First-principles data

Crystal & Symmetry & System & Functional & Remark & Result \\
\hline
one Co interstitial in hydrogenated amorphous silicon carbide, a-SiC:H, at 42% H & - & mean over the most stable site of each cell & DFT-r2SCAN & not checked against measurements; the glass is a bond-switching model & transition level ε(0/+) measured from the VBM 0.74 eV; transition level ε(−/0) measured from the VBM 1.77 eV \\
rutile GeO$_2$ & - & P on the Ge site (PGe) & r2SCAN with HSE06 band edges + a hydrogenic model with r2SCAN's band mass & the host's gap may be too narrow; this method missed its lab check & transition level ε(0/+) measured from the VBM 3.73 eV; transition level ε(0/+) measured down from the CBM 0.02 eV \\
monoclinic Ga$_2$O$_3$ & - & N on the O site (NO), at the O site with 3 Ga neighbors (average distance 1.91 Å), spin moment 1 μB in the +2 charge state and 0 μB in the +1 charge state, with the +1 charge state in a metastable structure & DFT-HSE06 & - & transition level ε(+/2+) measured from the VBM 2.13 eV; transition level ε(+/2+) measured down from the CBM 2.08 eV \\
baddeleyite-type HfO$_2$ & - & Au on the Hf site (AuHf) & DD-RSH-CAM & spin-orbit coupling matters here, and is left out; less sure for a partly filled d or f shell & transition level ε(−/+) measured from the VBM 1.86 eV; transition level ε(−/+) measured down from the CBM 4.92 eV; transition level ε(2−/−) measured from the VBM 3.83 eV; transition level ε(2−/−) measured down from the CBM 2.95 eV; transition level ε(3−/2−) measured from the VBM 4.30 eV; transition level ε(3−/2−) measured down from the CBM 2.48 eV \\
ordered InAs$_{0.25}$P$_{0.75}$ & #215 & Mo at an interstitial site ($\mathrm{Mo_{i}}$), atomically ordered alloy & DFT-HSE06 & a lower state may be missing; less sure for a partly filled d or f shell; a charge may not be stable; this method missed its lab check & transition level ε(0/+) measured from the VBM 0.96 eV; transition level ε(0/+) measured down from the CBM 0.19 eV \\
Ge & - & substitutional Br atom (BrGe) & DFT-HSE06 & an unsure finite-size correction; spin-orbit coupling matters here, and is left out; a charge may not be stable; this method missed its lab check & transition level ε(+/2+) measured from the VBM 0.09 eV; transition level ε(+/2+) measured down from the CBM 0.67 eV; transition level ε(0/+) measured from the VBM 0.45 eV; transition level ε(0/+) measured down from the CBM 0.31 eV \\
Mg_i in amorphous Si$_2$N$_2$O & - & mean over the most stable site of each cell & HSE06 on r2SCAN geometries & not checked against measurements; a learned potential made the glass; the guest binds to a flaw of the glass in some cells & transition level ε(0/2+) measured from the VBM 2.05 eV \\
ordered Hf$_{0.5}$Zr$_{0.5}$O$_2$ & #65 & Ti on the Hf site (TiHf) & DFT-HSE06 & less sure for a partly filled d or f shell; the host's gap may be too narrow; this method missed its lab check & transition level ε(−/0) measured from the VBM 3.56 eV; transition level ε(−/0) measured down from the CBM 1.76 eV \\
ordered Ge$_{0.25}$Si$_{0.75}$ & #115 & Cd on the Ge site (CdGe), atomically ordered alloy & DFT-HSE06 & may be too deep; this method missed its lab check & transition level ε(−/0) measured from the VBM 0.39 eV; transition level ε(−/0) measured down from the CBM 0.54 eV \\
AlN & - & Li at an interstitial site ($\mathrm{Li_{i}}$) & DD-RSH-CAM + a hydrogenic model with r2SCAN's band mass & a lower state may be missing; this method missed its lab check & transition level ε(0/+) measured from the VBM 6.33 eV; transition level ε(0/+) measured down from the CBM 0.06 eV \\
an adatom of Mo on the Se face on free-standing monolayer MoSSe (Janus 2H) & - & - & rev-vdW-DF2 & the same atoms are lower as another defect; such values missed their lab check & transition level ε(0/+) measured from the VBM 0.73 eV; transition level ε(0/+) measured down from the CBM 0.88 eV; absolute (+1/0) transition level (vacuum level = 0) -5.13 eV; transition level ε(−/0) measured from the VBM 1.44 eV; transition level ε(−/0) measured down from the CBM 0.18 eV; absolute (0/-1) transition level (vacuum level = 0) -4.43 eV \\
B-Nb$_2$O$_5$ & #15 & Ru on the Nb site (RuNb) & DD-RSH-CAM & less sure for a partly filled d or f shell & transition level ε(−/0) measured from the VBM 2.78 eV; transition level ε(−/0) measured down from the CBM 2.19 eV; transition level ε(2−/−) measured from the VBM 3.36 eV; transition level ε(2−/−) measured down from the CBM 1.60 eV; transition level ε(3−/2−) measured from the VBM 4.21 eV; transition level ε(3−/2−) measured down from the CBM 0.76 eV \\
monoclinic ZrO$_2$ & - & Se on the O site (SeO), most stable geometry for each charge state & DFT-HSE06 & not checked against measurements & transition level ε(−/0) measured from the VBM 5.04 eV; pressure coefficient of the (0/-1) transition level relative to the valence band maximum 12 meV/GPa; rate of change with pressure of E$_C$ − E$_T$ for the (0/-1) level -16 meV/GPa \\
Re_Mo–V_S complex in free-standing monolayer 2H-MoS$_2$ & - & - & r2SCAN+rVV10+SOC & such values missed their lab check & transition level ε(0/+) measured from the VBM 0.42 eV; transition level ε(0/+) measured down from the CBM 1.31 eV; absolute (+1/0) transition level (vacuum level = 0) -5.70 eV; transition level ε(−/0) measured from the VBM 1.56 eV; transition level ε(−/0) measured down from the CBM 0.17 eV; absolute (0/-1) transition level (vacuum level = 0) -4.56 eV \\
ordered Ga$_{0.125}$Al$_{0.875}$N & #8 & H on the N site (HN), ordered alloy, 4b site with 3 Al and 1 Ga nearest neighbors at an average distance of 1.90 Å & G0W0 from r2SCAN + r2SCAN relaxation energies & the host's gap may be too narrow; not converged with the cell's size; not checked against measurements & transition level ε(0/2+) measured from the VBM 3.22 eV; transition level ε(−/0) measured from the VBM 4.91 eV \\
alpha-quartz SiO2 & P3221 & As on O's site & r2SCAN with HSE06 band edges & an unsure finite-size correction; the host's gap may be too narrow; this method missed its lab check & transition level ε(2+/3+) measured from the VBM 1.10 eV; transition level ε(2+/3+) measured down from the CBM 6.69 eV; transition level ε(+/2+) measured from the VBM 2.20 eV; transition level ε(+/2+) measured down from the CBM 5.59 eV \\